DFT results

## bare Ru(0001), reaction SiMe3(OMe) → C4H11OSi* + H* (by C-H scission; SiMe3(OMe) = methoxytrimethylsilane), 1.01 nm² cell, gas at 10 Pa
transition-state theory on r2SCAN+rVV10 results
remark: this method missed its lab check on sticking probabilities; assumes that the H is carried off
log10 of the site-normalized net reaction rate in s⁻¹ at 150 °C, with competing channels neglected: 4.4
log10 of the site-normalized net reaction rate in s⁻¹ at 250 °C, with competing channels neglected: 4.3
log10 of the site-normalized net reaction rate in s⁻¹ at 350 °C, with competing channels neglected: 4.2
log10 of the site-normalized net reaction rate in s⁻¹ at 450 °C, with competing channels neglected: 3.8

## HF adsorbed on bare β-Si3N4(0001), coverage 0.67 per nm², reacted: split into F (on Si) and H (on N), 1 F-H bond opened
r2SCAN+rVV10 results
remark: not checked against measurements; the surface is metastable, as it has a lower form
reactive chemisorption energy, gas-phase reference (negative = exothermic): -4.25 eV

## non-crystalline InGaZnO$_{4}$ with 6.9 surface OH per nm², reaction O-H* + O-SiH2(NEt2)* → (O)2SiH2* + HNEt2 (later ligand exchange; following O-H* + SiH2(NEt2)2 → O-SiH2(NEt2)* + HNEt2; the grafted Si is bonded to one O of the surface), 1.16 nm² cell
HSE06-D3(BJ)//r2SCAN+rVV10 results
remark: not checked against measurements; one patch of a glass that a learned potential made
ΔE$_{rxn}$ (separated products, best site found): 0.24 eV

## polar orthorhombic HfO$_{2}$ with Sn substituting for 6.25% of the cations, (111) film at +2% biaxial strain, one quasi-random Hf30Sn2O64 cell, single domain, axis 1 the long one and 3 along the polarization as counted from fluorite
r2SCAN+rVV10 results
remark: not checked against measurements
piezoelectric modulus e$_{33}$: -1.96 C/m²
piezoelectric modulus e$_{31}$: -3.41 C/m²
piezoelectric modulus e$_{32}$: -2.01 C/m²
piezoelectric modulus e$_{15}$: -0.56 C/m²
piezoelectric modulus e$_{24}$: 0.49 C/m²

## tetragonal ZrO$_{2}$, Cr interstitial
DD-RSH-CAM results
remark: a lower state may be missing; a further charge may be stable; this method missed its lab check
maximum stable charge state, q$_{max}$: 5 e
q$_{min}$ (lowest stable charge state): 0.00 e

## gas-phase reaction Al(acac)Cl2 → Al(CH3)Cl2 + CH3C(O)CHCO, acac: acetylacetonate
RPBE//PBE0-D3(BJ) results
remark: not checked against measurements
ΔH_298K of reaction: 280.5 kJ mol⁻¹

## non-crystalline TiO$_{2}$ with 4.1 surface OH groups per square nanometer, reaction [C4H12NSi]* + Ru(tmm)(CO)3 → [C4H12NSi]Ru(tmm)(CO)2* + CO (Ru(tmm)(CO)3 = tricarbonyl(trimethylenemethane)ruthenium) at a full inhibitor layer of bis(dimethylamino)dimethylsilane (bound by SiMe2(NMe2)2 + H* → SiC4H12N* + C2H7N; 2.0 per nm²), less one molecule per cell,, 1.46 nm² cell
r2SCAN+rVV10 results
remark: not checked against measurements; an unconfirmed saddle; one patch of a glass that a learned potential made
TS energy relative to separated reactants: 1.50 eV
activation barrier from the adsorbed state: 2.29 eV

## the gas-phase dissociative electron attachment e⁻ + Nb(OEt)3 → Nb(OEt)2 + OEt⁻
r2SCAN-D4//ωB97X-D3(BJ) results
remark: not checked against measurements
thermochemical onset at 0 K: 2.30 eV

## adsorbate-free Co (0001) facet, S atom (in CH3O2S; bonded to 2 O and C, and to Co of the surface) of reacted MeSO3H (split into CH3O2S (on Co) and OH (on Co)), coverage 1.19 per nm²
r2SCAN ΔSCF on r2SCAN+rVV10 geometries results
remark: its lab check passed, but had no case like this; other products may be lower
binding energy E$_{b}$ of the sulfur 2p3/2 level with respect to the Fermi energy after calibration to one experimental line: 166.14 eV

## gas-phase reaction WPhF5 → WF5 + Ph
ωB97M-V//PBE0-D3(BJ) results
remark: not checked against measurements
bond strength as the dissociation enthalpy at T = 298 K: 227.7 kJ mol⁻¹
Gibbs energy change on reaction at 298 K and 1 bar: 171 kJ mol⁻¹
Gibbs energy change on reaction at 500 K and 1 bar: 131 kJ mol⁻¹
Gibbs energy change on reaction at 700 K and 1 bar: 92 kJ mol⁻¹

## gaseous MnOBr2⁺, rearranged, cation of: dibromooxomanganese
ωB97M-V//ωB97X-D3(BJ) results
spin degeneracy of the electronic ground state: 5

## non-crystalline HfO$_{2}$ carrying 6.7 OH per nm² of surface, Cl atom (bonded to Mo; accepting an H bond from O) of intact adsorbed MoOCl4, coverage 0.84 per nm²
r2SCAN+rVV10 results
remark: one small patch, and a learned potential made the glass; at best metastable, as a reacted form is lower; a bond of the surface opens
Cl–Mo bond length: 2.62 Å
d(H···A) of the H-bond accepted from O: 1.96 Å
Δz above the uppermost heavy atom of the adsorbate-free surface: -0.5 Å

## gaseous TaCl4(NEt2)⁻, doublet, anion of: tetrachloro(diethylamido)tantalum
ωB97X-D3(BJ) results
E$_{ZPE}$: 3.937 eV

## Si-terminated bare CoSi$_{2}$(111) surface (outermost trilayer Si-Co-Si), Si atom (in H7NSi3; bonded to 2 H and N, and to Co of the surface; one of 2 alike) of reacted trisilylamine (split into H7NSi3 (on Co and Si), H (on Co) and H (on Co and Si)), coverage 0.91 per nm²
r2SCAN+rVV10 results
remark: other products may be lower
Si–H bond length: 1.49 Å
Si–N bond length: 1.86 Å
adsorbate–substrate bond distance d(Si–Co): 2.26 Å
Δz above the uppermost heavy atom of the adsorbate-free surface: 1.7 Å

## alpha-Al$_{2}$O$_{3}$ [R$\bar{3}$c, #167], defect pair of Ge incorporated on the Al sublattice and a vacancy on the Al sublattice, charge -1, spin 1/2, about C1 symmetry, nucleus: Al with 6 O at 1.86 to 1.94 Å, 1.89 Å from the atom with the most spin
DD-PBE0 on HSE06 geometries results
aluminum-27 nuclear quadrupole coupling eQV_zz/h: -3.80 MHz
atomic spin population (Voronoi partitioning): -0.005 electrons

## the gas-phase dissociation PH2Br → PH2 + Br
CCSD(T)//ωB97X-D3(BJ) results
remark: not checked against measurements
energy required to break the bond at T = 0 K: 2.65 eV

## non-crystalline In-Ga oxide of metal composition In:Ga = 1:1, In atom (with a share of the trapped electrons; neighbours O at 2.12, 2.34, 2.34, 2.40 and 2.43 Å; nearest metal In at 2.93 Å; 4.24 Å from the defect) at interstitial H (charge -1; as a hydroxyl; nearest metals Ga at 2.5 Å, In at 2.6 Å, Ga at 2.8 Å, In at 3.2 Å and In at 3.3 Å)
r2SCAN ΔSCF results
remark: not checked against measurements; a learned potential made the glass; metals trap two of the electrons, and in HSE06 such forms are almost never as stable as charge +1; without the cell's charged background, about 0.2 eV higher per unit of positive charge
In 3d core-level shift (CLS) from the mean In binding energy in the pristine film: -0.35 eV

## the gas-phase dissociative electron attachment e⁻ + GeH2(OMe)2 → GeH2(OMe) + OCH3⁻
B2GP-PLYP-D3(BJ)//ωB97X-D3(BJ) results
remark: not checked against measurements
thermochemical onset at 0 K: 2.43 eV

## O vacancy near the interface of amorphous Al$_{2}$O$_{3}$ on bixbyite In$_{2}$O$_{3}$(001), 0.1 Å into the amorphous Al2O3 from interface 1, total charge +2, reaction: H in the O vacancy + H on a nearby anion → the vacancy + H2
HISS results
remark: one path at one site in one model; an end point may not be fully relaxed; may include a change elsewhere in the stack; the path dips below its end; the reactants have a lower arrangement; not checked against measurements
ΔE$_{rxn}$: -0.36 eV

## Si2 W1 [I4/mmm, #139], Au incorporated on the Si sublattice, rich limits set by the pure elements or spontaneous vacancies, ignoring other compounds
PBEsol on r2SCAN geometries results
remark: not checked against measurements; may not be converged with the cell's size
heat of solution of bulk gold at the W-rich limit: 1.88 eV
heat of solution of bulk gold at the Si-rich limit: 2.55 eV

## p(2×1)-O/Mo(110) (0.5 ML, threefold hollow), C atom (bonded to 3 H and C) of intact adsorbed MeCHO, coverage 0.89 per nm²
RPBE ΔSCF on r2SCAN+rVV10 geometries results
remark: not checked against measurements
core-level C 1s binding-energy shift (relative to C bonded to 3 H and C in gaseous MeCHO, after adding the adsorbate-free surface's work function): -2.22 eV

## zircon-type HfSiO$_{4}$, H interstitial, net spin 0 μB at charge +1 and 1 μB at charge 0
DD-r2SCAN results
remark: one charge is never the lowest (negative U); such values missed their lab check
vertical luminescence energy for conduction-band electron capture, initial defect charge +1: 0.34 eV
vertical photoionization energy for electron emission from charge state 0: 6.56 eV
E$_{em}$^vert (h⁺ capture, initial q = 0): 2.03 eV
vertical valence-band-to-defect transition energy, initial charge +1: 8.25 eV

## wurtzite ZnO [P6$_{3}$mc, #186], interstitial O, charge +1, spin 1/2, about C1 symmetry, nucleus: O with 4 Zn at 1.92 to 1.99 Å, 2.82 Å from the atom with the most spin, mean of 2 alike
r2SCAN on HSE06 geometries results
remark: in a test radical the isotropic part was over 25% off the all-electron value
a$_{iso}$(¹⁷O): -8.35 MHz
oxygen-17 anisotropic hyperfine constant b, defined by A∥ = a + 2b: -5.78 MHz

## Hf-substituted wurtzite AlN (cation-site fraction 6.25%) with compensating cation vacancies (cation-site fraction 2.08%), stress-free, one quasi-random Al44Hf3N48 cell
DFT (r2SCAN) results
remark: not checked against measurements
lattice parameter a: 3.142 Å
unit-cell dimension along the c axis: 5.003 Å